Simulation summary

LAK on r²SCAN geometries gives an O atom (neighbours Ga at 2.00 Å (which has 4 O), Zn at 2.08 Å (4 O), In at 2.09 Å (4 O), Zn at 2.14 Å (4 O); 3.72 Å from the defect) at interstitial H (charge -1; as H on metal; nearest metals Zn at 1.6 Å, Ga at 1.9 Å, Zn at 2.7 Å, Zn at 3.0 Å and Zn at 3.6 Å) in amorphous InGaZnO4 (remark: such values missed their lab check; a learned potential made the glass; usually not the lowest form at this charge) a ¹⁷O quadrupole coupling C_Q (eQV_zz/h) of -2.53 MHz and an asymmetry parameter of the nuclear quadrupole interaction of 0.70.
r²SCAN+rVV10 predicts that H₂O₂ on hydroxylated wz-ZnO(101̄0) (3.0 terminal OH, 3.0 bridging OH, 3.0 H₂O per nm²) (coverage 0.75 per nm², intact) (remark: not checked against measurements) has an energy of adsorption, negative when adsorption is favorable of -0.91 eV.
r²SCAN+rVV10 on rescaled rev-vdW-DF2 geometries gives Ta substituting for one Ti atom at a depth of 2.2 Å in Ti(0001) (remark: the same calculation in rev-vdW-DF2 missed its lab check on pure metals; magnetic, but relaxed without spin; reference state: magnetic, but relaxed without spin) a ΔE_seg (this site minus the equivalent site at 4.5 Å depth) of -0.03 eV.
RPBE//rev-vdW-DF2 gives the dissociation step Mo(CO)₅(a) → Mo(CO)₄(a) + CO(a) on the Si-terminated (101̄1) slab of hexagonal MoSi₂ (remark: the surface itself rearranges) an activation barrier relative to the adsorbed reactant of 0.23 eV.
LAK on r²SCAN geometries predicts that a Zn atom (bonded to 5 O; 3.67 Å from the defect) at an O vacancy holding one H (charge +1; as H on metal; the missing O was bonded to 1 In, 1 Ga and 2 Zn; nearest metals Zn at 1.9 Å, Zn at 2.0 Å, Ga at 2.9 Å, Ga at 3.0 Å and In at 3.7 Å) in a-In–Ga–Zn–O with cation ratio In:Ga:Zn = 4:2:3 (remark: such values missed their lab check; a learned potential made the glass; includes a lasting rearrangement of the glass) has a ⁶⁷Zn quadrupolar coupling constant C_Q of -6.3 MHz.
r²SCAN on r²SCAN+rVV10 geometries gives a free-standing (101) film of 6 cation layers cut from tetragonal (P42/nmc) HfO2 (indexed on a 3.6 × 3.6 × 5.2 Å cell, bare, doped with 2 N for O and 1 O vacancy per 45 Å² cell, dopants in the middle layers) (remark: not checked against measurements; the doped film is only metastable) an energy of solution of nitrogen from NH₃, releasing H₂O of 2.913 eV per N and an absolute change in vacuum-level offset upon doping of 0.34 eV.
DFT (r2SCAN) gives a Zn atom (bonded to 3 O; to 4 O without the defect; 2.94 Å from the defect) at an O vacancy holding two H (charge +2; as one H on metal and a hydroxyl; the missing O was bonded to 2 Ga and 2 Zn; nearest metals Ga at 1.8 Å, Zn at 2.6 Å, Zn at 2.9 Å, Ga at 3.0 Å and Zn at 3.1 Å) in amorphous gallium-zinc oxide (1:1 Ga:Zn) (remark: such values missed their lab check; a learned potential made the glass) a ⁶⁷Zn quadrupolar coupling constant C_Q of 46.9 MHz and an asymmetry parameter of the nuclear quadrupole interaction of 0.53.
optB88-vdW//rev-vdW-DF2 predicts that the reaction Al(dmap)(CH3)* → Al(dmap)* + CH3* on Al-terminated θ-CuAl2(001) (dmap: 1-dimethylamino-2-propoxide) (remark: the same calculation in rev-vdW-DF2 missed its lab check) has an activation barrier relative to the adsorbed reactant of 0.58 eV.
hybrid DFT (HSE06) gives interstitial Cl in 3C-SiC (F-43m) (charge +1) (remark: from a small supercell, whose images affect the defect strongly) a d(Cl–Si) for the 2nd–3rd nearest Si atoms of 2.38 angstrom and a radial force constant k_r between Cl and each of the 2nd to 3rd closest neighbouring Si atoms of 5.7 eV/Å².
ωB97M(2)//PBE0-D3(BJ) predicts that the gas-phase reaction SiH3Br → SiHBr + H2 (remark: the same calculation in ωB97M-V missed its lab check on main-group barriers) has a one-step enthalpy of activation, 298 K of 266.0 kJ/mol.
PBE0-D3(BJ)//ωB97X-D3(BJ) gives the reaction GeBr₃I(g) + e⁻ → GeBr₂I(g) + Br⁻(g) (remark: not checked against measurements) a thermochemical threshold E_th(0 K) of -0.29 eV.
rev-vdW-DF2 predicts that the reaction SiF2N(CH3)2* → N(CH3)2* + SiF2* on Si-terminated TaSi2(10-12) (remark: this method missed its lab check) has an activation barrier relative to the adsorbed reactant of 0.79 eV.
hybrid DFT (HSE06) predicts that indium at a substitutional site next to zinc at a substitutional site in silicon (Si) (charge 0, spin 1/2, about Cs symmetry, nucleus: Zn with 3 Si at 2.32 to 2.38 Å and 1 In at 2.89 Å, part of the defect, 2.38 Å from the atom with the most spin) (remark: the cell is far too small for this state; the isotropic part lacks core polarization) has a smallest-magnitude principal value of the ⁶⁷Zn hyperfine tensor of 1.33 MHz, a zinc-67 hyperfine interaction along the principal axis of intermediate coupling strength of -20.2 MHz and a largest-magnitude principal value of the ⁶⁷Zn hyperfine tensor of -24.0 MHz.
transition-state theory on ωB97M(2)//ωB97M-V predicts that the gas-phase reaction Ag(OtBu) → Ag(OH) + Me2C=CH2 (remark: not checked against measurements; the program warned about an electronic state) has a lg(k∞/s⁻¹) at T = 200 °C of -11.4, a lg(k∞/s⁻¹) at T = 300 °C of -7.0 and a lg(k∞/s⁻¹) at T = 400 °C of -3.9.
transition-state theory on HSE06-D3(BJ)//r²SCAN+rVV10 gives the reaction O-H* + HfCp(NMe2)3 → O-Hf(C5H5)(NMe2)2* + HNMe2 (HfCp(NMe2)3 = (cyclopentadienyl)tris(dimethylamido)hafnium) at a full inhibitor layer of (dimethylamino)trimethylsilane (bound by SiMe3(NMe2) + H* → SiC3H9* + C2H7N; 2.8 per nm²), less one molecule per cell, on amorphous SiO₂ surface with an OH density of 4.1 nm⁻² (1.45 nm² cell, gas at 10 Pa) (remark: not checked against measurements; one patch of a glass that a learned potential made; the slab has a lower form; with estimated vibrations) a common logarithm of the net per-site reaction rate in s⁻¹ at 150 °C, competition from other reactions ignored of 2.6, a common logarithm of the net per-site reaction rate in s⁻¹ at 250 °C, competition from other reactions ignored of 1.3 and a common logarithm of the net per-site reaction rate in s⁻¹ at 350 °C, competition from other reactions ignored of 0.5.
PBEsol on HSE06 geometries predicts that oxygen-site phosphorus in beta-gallium oxide (C2/m) (charge 0, spin 1/2, on the O site with 3 Ga at a mean 1.91 Å, about Cs symmetry, nucleus: Ga with 6 O at 1.94 to 2.08 Å, 4.51 Å from the atom with the most spin, mean of 2 alike) (remark: this charge is never the stable one; the isotropic part lacks core polarization) has an A_iso(⁶⁹Ga) of 26.9 MHz and a dipolar hyperfine coupling T(⁶⁹Ga) (A∥ = A_iso + 2T) of 2.18 MHz.
LAK on r²SCAN geometries predicts that an O atom (bonded to 3 In and 1 Zn at 1.97 to 2.52 Å) in a-In–Ga–Zn–O with cation ratio In:Ga:Zn = 5:1:3 (defect-free, quenched sample 1) (remark: such values missed their lab check; a learned potential made the glass) has a ¹⁷O quadrupole coupling C_Q (eQV_zz/h) of 3.76 MHz.
harmonic transition-state theory on r²SCAN+rVV10//rev-vdW-DF2 predicts that Cu(111): NHNH* → 2 NH* (remark: the same calculation in rev-vdW-DF2 missed its lab check on barriers) has a log10(k_1/s⁻¹), forward step, T = 200 °C of 6.5, a log10(k_1/s⁻¹), forward step, T = 300 °C of 7.6, a log10(k_1/s⁻¹), forward step, T = 400 °C of 8.3, a 300 °C reverse rate constant per site at unit coverages, log10(k/s⁻¹) of -2.3 and a log10 of the probability of reaction per surface impingement from the gas at 300 °C of 0.0.
harmonic transition-state theory on optB88-vdW//rev-vdW-DF2 gives rhodium–ligand bond scission Rh(CH₃CH(CH₂)CH₃)* → Rh* + CH₃CH(CH₂)CH₃* on Al/Rh-terminated RhAl(110) (remark: the same calculation in rev-vdW-DF2 missed its lab check on barriers) a log10(k_1/s⁻¹), forward step, T = 200 °C of 4.0, a log10(k_1/s⁻¹), forward step, T = 300 °C of 5.5, a log10(k_1/s⁻¹), forward step, T = 400 °C of 6.5 and a 300 °C reverse rate constant per site at unit coverages, log10(k/s⁻¹) of 9.3.
PBE0-D3(BJ) predicts that the gas-phase reaction BCl(OH)2 → BCl(OH) + OH has a R(B-O_LG) in the reactant, LG = leaving group of 1.349 angstrom, a total Wiberg-Mayer bond index to the leaving ligand of 1.15, a k_rel (relaxed force constant) of the bond undergoing dissociation of 666 N/m, a q_Bader(LG), reactant (LG = leaving group) of -0.78 e and an electronic dissociation energy with fragments kept at their geometries in the reactant of 621 kJ/mol.
r²SCAN+rVV10//rev-vdW-DF2 gives TaCp(CO)4 adsorbed on Al-terminated Al3Ta(110) (remark: the same calculation in rev-vdW-DF2 missed its lab check) an E_ad (negative = bound) of -0.93 eV and a formation energy relative to Ta(s), CH₄(g), H₂O(g) and H₂(g) of 13.89 eV.
scalar-relativistic Hartree-Fock predicts that the V + Sr system (two neutral atoms in free space) (lowest electronic state found, relative to the separate atoms) (remark: not checked against measurements) has an interaction potential at an internuclear distance of 1.2 Å of 58.71 eV, an interaction potential at an internuclear distance of 1.3 Å of 40.26 eV, an interaction potential at an internuclear distance of 1.4 Å of 28.06 eV, an interaction potential at an internuclear distance of 1.5 Å of 19.83 eV, an interaction potential at an internuclear distance of 1.6 Å of 14.20 eV and an interaction potential at an internuclear distance of 1.8 Å of 7.806 eV.
rev-vdW-DF2 gives N_S in free-standing monolayer penta-PdS₂ (remark: a lower bound, as the guest's own compounds aren't counted; not checked against measurements) a ΔE_f, neutral charge state, S-rich, N supplied by N₂ gas of 2.01 eV and a ΔE_f, neutral charge state, Pd-rich, N supplied by N₂ gas of 1.72 eV.
RPBE//rev-vdW-DF2 predicts that CH₃N(CH₂)CCHN(CH₂)CH₂ on Ni-terminated δ-Ni₂Si(100), indexed with b < a < c (remark: the same calculation in rev-vdW-DF2 missed its lab check) has an E_f [CH₄(g)/NH₃(g)/H₂(g) reference] of 9.88 eV.